Crystal, Space group, Case, Method, Remark, Result
Sr3CuIrO6, C2/c, "(110) surface, ending in SrO over O, from the bulk band edges", r2SCAN, -, VBM depth below vacuum 3.37 eV
Ni5AsTe2, I4/mmm, "(001) surface, ending in Te over 2 Ni", r2SCAN+rVV10, -, outward relaxation of surface Te atoms relative to the slab center -0.01 Å
CdCu₂SiSe₃S, Cm, "N on the Se site (NSe), site 4b at 0.13 0.22 0.75, in the growth that favours it most", r2SCAN with HSE06 band edges, further charges may be stable, defect formation energy of the 0 charge state for EF at the valence band edge 3.13 eV; defect formation energy of the -1 charge state for EF at the valence band edge 3.56 eV
ZnTe, F4̄3m, "Ti on the Zn site (TiZn), in the growth that favours it most", r2SCAN+rVV10 with HSE06 band edges, -, formation energy (EF = Eg/2) 1.10 eV